We ran RPBE on rescaled PBEsol geometries on the solute Au on the (111) surface of Ni (space group Fm-3m) (unreconstructed, with the B step (close-packed, with a triangular microfacet), on the vicinal (332) surface with terraces 11.3 Å wide, one Au per 7.3 Å of step, with Au as an adatom on the terrace, in an fcc hollow) and found that its magnetic moment of Au is 0.1 μB.
When vacancy-mediated migration of gold in titanium nitride (space group No. 225) (substitutional on the N site, paired with V_N) is calculated with r²SCAN, the magnetic moment of Au (in the lowest state) is 0.0 μB, the relaxation volume (in the lowest state) is 16.9 Å³, the shortest Au-Ti distance (in the lowest state) is 2.39 Å and the shortest Au-N distance (in the lowest state) is 3.01 Å.